Simulation summary

MgCo4O8 (C2/m); HSE06 hybrid DFT; calculated direct band gap: 2.41 eV
CrO(PO4) (Cc); r2SCAN+U; calculated direct band gap: 1.91 eV
SrAg2NpCl8 (P-1); HSE06 hybrid DFT; calculated direct band gap: 2.44 eV
RbPb₂CeCl₈ (rubidium lead cerium chloride) (P2/m, #10); HSE06 hybrid DFT; calculated direct band gap: 4.12 eV
Ac₂Cl₂O₇Ta₂ (C2/m, #12); HSE06 hybrid DFT; calculated direct band gap: 4.54 eV; calculated band gap including spin-orbit coupling: 4.37 eV; calculated Eg^dir (with SOC): 4.48 eV
Na3NdPm2Te6 (C2/m); HSE06 hybrid DFT (remark: 4f levels left out); calculated direct band gap: 2.28 eV; calculated band gap including spin-orbit coupling: 1.42 eV; calculated Eg^dir (with SOC): 2.15 eV
Ba2(CO3)F2 (Pbcn); HSE06 hybrid DFT; calculated direct band gap: 6.85 eV; calculated band gap including spin-orbit coupling: 6.85 eV
C₁₄H₁₄N₈S₄ (P2₁/c, #14); HSE06 hybrid DFT; calculated direct band gap: 2.95 eV; calculated band gap including spin-orbit coupling: 2.95 eV
BaO₈P₂Sn (P3̄, #147); HSE06 hybrid DFT; calculated direct band gap: 6.26 eV; calculated band gap including spin-orbit coupling: 5.94 eV; calculated Eg^dir (with SOC): 6.24 eV [lab value: BaO8P2Sn (C2/m): optical gap = 3.65 eV (UV absorption edge, UV-Vis absorption)]
HoN₂PaSe (I4mm, #107); HSE06 hybrid DFT (remark: 4f levels left out); calculated direct band gap: 2.66 eV; calculated band gap including spin-orbit coupling: 2.31 eV; calculated Eg^dir (with SOC): 2.40 eV
FrTl2IF2 (P21/m); r2SCAN+rVV10; calculated direct band gap: 3.43 eV; calculated band gap including spin-orbit coupling: 3.09 eV; calculated Eg^dir (with SOC): 3.12 eV
Ca₄Cu₃Zn₂As₅ (calcium copper zinc arsenide) (P6₃/mmc, #194); HSE06 hybrid DFT; calculated direct band gap: 0.60 eV; calculated band gap including spin-orbit coupling: 0.54 eV; calculated Eg^dir (with SOC): 0.54 eV